Simulation summary

With r²SCAN, we obtain for a C–Mg defect pair (CO–MgZr) in monoclinic ZrO2 (charge state -2, at the O site coordinated by 3 Zr at 2.05–2.16 Å) a q_Bader(O) for one atom 2.9 Å from the defect center of -1.29 e, a q_Bader(O) for one atom 3.0 Å from the defect center of -1.20 e, a mean Bader charge per atom for 2 O atoms lying 3.3 Å from the defect center of -1.34 e, a q_Bader(O) for one atom 3.5 Å from the defect center of -1.35 e, a q_Bader(Zr) for one atom 3.7 Å from the defect center of 2.54 e and a mean Bader charge per atom for 2 O atoms lying 3.8 Å from the defect center of -1.38 e.
With harmonic transition-state theory on RPBE//rev-vdW-DF2, we obtain for the reaction AlI3* → AlI2* + I* on Al/Ni-terminated NiAl(110) precovered with 3.0 (EtCp) per nm² (1.64 nm² cell) (remark: an adsorbed state may be short-lived; it may split as it lands; the saddle has no imaginary mode on a rigid slab; may be too fast, as any rise to the separated fragments isn't counted) a lg(k_fwd/s⁻¹) at 200 °C of -8.9, a lg(k_fwd/s⁻¹) at 300 °C of -5.2 and a lg(k_fwd/s⁻¹) at 400 °C of -2.6.
With r2SCAN+rVV10, we obtain for a 6-atom Nb cluster on hydroxylated α-Al2O3(0001), with 15.3 bridging OH per nm² (lowest heaped or upright form) (remark: may include a change of the surface itself) a min. d(Nb–Nb), intracluster of 2.30 angstrom, a shortest distance to a surface O atom of 2.29 angstrom, a Q_Bader of the cluster of 0.42 e, a total Hirshfeld spin moment of the cluster of 1.9 μB and an E_adh, frozen free-cluster reference (positive = bound) of 3.43 eV.
Calculations on the reaction cyclo[C(CH3)N(CH3)SiN(CH3)]* → SiN(C(CH3)(NCH3))(CH3)* on Ni/Si-terminated NiSi(010) (axes b < a < c) with harmonic transition-state theory on RPBE//rev-vdW-DF2 yield a lg(k_fwd/s⁻¹) at 200 °C of 11.4, a lg(k_fwd/s⁻¹) at 300 °C of 11.6, a lg(k_fwd/s⁻¹) at 400 °C of 11.8 and a common logarithm of the rate constant of the back reaction in s⁻¹ at 300 °C of 2.3.
Calculations on the reaction Ga-N-H* + Ti(NMe2)4 → Ga-N-Ti(NMe2)3* + HNMe2 (next cycle's ligand exchange; following N-H* + GaMe3 → N-GaMe2* + CH4 and then N-GaMe2* + NH3 → N-GaMe(NH2)* + CH4 and then N-GaMe(NH2)* + NH3 → N-Ga(NH2)2* + CH4; the grafted Ga is bonded to one N and one NH2 of the surface) on β-Si3N4(0001) (NH2: 6.0/nm², NH: 6.0/nm²) (simulation cell of area 1.50 nm²) with rev-vdW-DF2//r2SCAN+rVV10 (remark: r2SCAN+rVV10 missed its lab check on barriers) yield an E(TS) − E(adsorbed reactants) of 0.76 eV, an ETS relative to the separated reactants of 0.03 eV, a reverse barrier from the adsorbed products of 0.50 eV and a maximum rise in energy from any state to a later one on the full reaction and desorption profile of 0.76 eV.
With r²SCAN, we obtain for C on As's site next to a vacancy of As in zinc-blende AlAs (space group F-43m) (charge +2, atom: Al with 1 C at 1.95 Å and 2 As at 2.46 Å, 1.9 Å from the defect) a ground-state q_Bader(Al) of 1.99 e and a Bader charge difference Δq of Al (defective minus pristine crystal) of 0.00 e.
Calculations on a surface Ir atom (bonded to 9 Ir, and to N of the adsorbate; 1.1 Å below the adsorbate-free surface's top heavy atom) beside reacted SiH3(NMe2) (split into C2H7NSi (on Ir and O), H (on Ir) and OH (with O from the slab, with no bond to the surface)) on Ir(111)-(2×2) with 0.25 ML of O in fcc sites (coverage 0.98 × 10¹⁴ cm⁻²) with r2SCAN ΔSCF on r2SCAN+rVV10 geometries (remark: its lab check passed, but had no case like this; other products may be lower) yield an Ir 4f7/2 BE (vs. EF, one-point calibration to experiment) of 60.77 eV, an EB(Ir 4f7/2) − EB(substrate Ir 4f7/2) of -0.04 eV, an Ir 4f7/2 core-level shift excluding final-state screening, relative to the same line of the substrate of -0.13 eV and a final-state component of the Ir 4f7/2 CLS (referenced to the substrate line) of 0.09 eV.
With r²SCAN, we obtain for an O atom (bonded to 2 In, 1 Ga and 2 Zn at 1.89 to 2.50 Å) in amorphous In-Ga-Zn-O (In:Ga:Zn = 2:1:3) (defect-free quenched configuration #5) (remark: such values missed their lab check; a learned potential made the glass) a ¹⁷O C_Q of 0.90 MHz and an asymmetry ηQ of the quadrupole coupling tensor of 0.89.
Calculations on an Y–F defect pair (Y_Ca–F_i) in CaF2 (space group Fm-3m) (charge 0, atom: Y with 9 F at 2.27 to 2.37 Å, part of the defect) with HSE06 ΔSCF on r2SCAN geometries (remark: such values missed their lab check, which had only other elements) yield a ΔEB(Y 3d) relative to Y_Ca (q = +1) of -0.64 eV.
With ωB97X-D3(BJ), we obtain for the product complex of the gas-phase silylation MoOF4 + SiHCl3 → MoO(SiCl3)F3 + HF (singlet) a separation of the hydrogen and fluorine atoms between which the reaction forms a bond of 0.95 angstrom and a H-F Mayer bond order (bond formed by the reaction) of 0.88.
With B3LYP-D4/C-PCM with no outer waters, we obtain for [MoO(C6H5O7)(H2O)2] in aqueous solution (distorted octahedral, doublet, ligand bound by 1 alcohol O and 2 carboxyl O, protonated at carboxyl O; ligand, in any protonation state: citrate) a highest ν_harm of 3786 cm-1.
With rev-vdW-DF2, we obtain for Fe3(CO)9S2 in the solid state (molecular crystal, space group P-1, Z = 2 in the primitive cell) (remark: this method missed its lab check on differences between like compounds) a ΔZPE of sublimation of -4.0 kJ mol⁻¹.
With LDA, we obtain for α-In2Se3-type monolayer Al2SSe2 (Se-Al-S-Al-Se, bottom to top) (relaxed from a polar starting structure with the fourfold-coordinated metal at the bottom and the sixfold-coordinated one on top) (remark: not checked against measurements) a VBM relative to the vacuum level above of -6.609 eV and an E_CBM − E_vac (top side) of -5.117 eV.
Calculations on a Zn atom (bonded to 4 O at 1.88 to 2.12 Å) in amorphous In-Ga-Zn-O (In:Ga:Zn = 3:2:1) (defect-free quenched configuration #6) with r²SCAN (remark: such values missed their lab check; a learned potential made the glass) yield a ⁶⁷Zn NMR quadrupolar coupling parameter C_Q of 29.8 MHz and an asymmetry ηQ of the quadrupole coupling tensor of 0.82.
Calculations on the O-O-bond-conserving cleavage of the Si-N bond of Si(NHSiH3)(NH2)2-NHSiH3 by anionic HO2⁻ in water (cluster model of silicon nitride) (plus 3 explicit H2O, etchant conc. 1 M, proceeding associatively on a path other than the lowest found) with r2SCAN-D4/SMD//B3LYP-D4 (remark: this method missed its lab check; ωB97M-V's Si-N barriers are far below those from measured etch rates) yield a Δ‡G at 25 °C (greatest increase from the reactants or any preceding local minimum) of 51.3 kJ mol⁻¹.
With LDA on r2SCAN+rVV10 geometries, we obtain for an isolated slab with 8 metal-atom layers built from bulk antipolar Pbca HfO2 in the (201) orientation (indexing cell 10.0 Å × 5.2 Å × 5.0 Å, H2O uptake of 6 per 74 Å² per side) (remark: not checked against measurements; some molecules are loosely bound and turn easily; sensitive to the arrangement of H) an absolute difference in E_vac between the top and bottom surfaces of 0.00 eV.